{"formula": "Y3NiGa3Si2", "sg": "P-62m", "case": "(10-10) facet, d_slab = 5.9 Å", "xc": "DFT-r2SCAN", "nearest-neighbor distance averaged over all atoms [Å]": 2.638, "height difference between the highest and lowest nuclei in the film [Å]": 4.693, "shortest interatomic distance d_min [Å]": 2.573}